zircon-type ZrSiO4, neutral silicon-site vacancy (V_Si), 36-atom simulation cell, with respect to the elemental phases by PBEsol => energy of formation 15.29 eV
vacancy-ordered double perovskite rubidium hexachlorotitanate(111) surface (Fm-3m), 11.8 Å thick film by SCAN => E_vac − E_CBM 4.55 eV
Ti4Ni4Si3Ge (P-43m) by PBEsol => hole conductivity effective mass (directional harmonic mean) 1.089 m_e, G_Hill 97.88 GPa, modulus of elasticity (Hill average) 245.7 GPa, largest normal-mode wavenumber at the simulation cell's Brillouin-zone center 385.1 cm⁻¹, formation energy referenced to the F-43m phases of TiNiSi and TiNiGe -0.103 meV/atom, Hill-averaged Poisson ratio 0.255
Sn3SSe5 (R3), atomically thin sheet, 1 ML by LDA => electron effective mass 0.33 m_e